DFT results

Calculations on N on O's site with added F near the interface of amorphous SiO2 on amorphous InGaZnO4 (model 2) (3.5 Å into the amorphous InGaZnO4 from interface 1) with HISS (remark: one site in one model; a metastable level in HSE06; the glass itself may hold the carrier; includes a wider rearrangement of the stack; an unsure charge correction; the same calculation in HSE06 missed its lab check) yield a (+5/+4) charge transition level above the a-InGaZnO₄ VBM of 0.16 eV.
With HISS, we obtain for substitutional W on an Ga site near the amorphous Al₂O₃/amorphous InGaZnO₄ interface (0.6 Å into the amorphous InGaZnO4 from interface 2, at a site bonded to 5 O) (remark: one site in one model; one charge is only metastable; the glass itself may hold the carrier; not converged with the cell's size) a (+1/0) charge transition level above the a-InGaZnO₄ VBM of 3.70 eV.